| Compound | Case | Theory | Remark | Result |
|---|---|---|---|---|
| O_i point defect near the interface of a-HfO2 on a-In3GaZn2O8 | at a depth of 5.9 Å in amorphous HfO2 from interface 1, bonded to 2 Hf + 1 O for q = +2 and to 3 Hf for q = -2 | HSE06 | one site in one model; one charge is only metastable; this method missed its lab check; includes rebonding | vertical level above valence band of amorphous In3GaZn2O8 (charge +1 to 0) 2.60 eV; relaxation energy after the vertical transition (charge +1 to 0) 4.08 eV; mass-weighted displacement ΔQ between the charge states (+1/0) 11.6 amu^½ Å |
| O-vacancy defect near the interface of an amorphous Al2O3 film on amorphous In3GaZn2O8 | a-In3GaZn2O8 side, 2.6 Å from interface 1, local coordination 3 In + 1 Zn | HSE06 | one site in one model; a metastable level; the glass itself may hold the carrier; the defect moves or rebonds away from this site; not converged with the cell's size; a lower structure may be missing; this method missed its lab check; includes rebonding | vertical level above valence band of amorphous In3GaZn2O8 (charge +1 to +2) 1.04 eV; mass-weighted displacement ΔQ between the charge states (+2/+1) 8.1 amu^½ Å |